According to transition-state theory on optB88-vdW//r2SCAN+rVV10 (no better than guessing on published processes), the initial uptake of bis(ethylbenzene)molybdenum after the inhibitor butanal (100 Pa; a layer with a one-molecule gap in each cell wherever it stays) on bare Mo(110) against amorphous Si$_3$N$_4$ having 4.3 NH$_2$ and 4.3 NH sites per nm² (at 10 Pa precursor) (remark: r2SCAN+rVV10 missed its lab check on sticking probabilities; first steps on ideal surfaces, not a film's selectivity; one patch of a glass that a learned potential made; the slab has a lower form; this approach missed its lab check on selectivity; uptake on Mo(110) may be too high; uptake on Si3N4 is rough) has a log10 of the relative uptake rate on Mo(110) versus Si$_3$N$_4$ at 150 °C of -1.7, a log10 of the relative uptake rate on Mo(110) versus Si$_3$N$_4$ at 250 °C of -1.2 and a log10 of the relative uptake rate on Mo(110) versus Si$_3$N$_4$ at 350 °C of -0.9.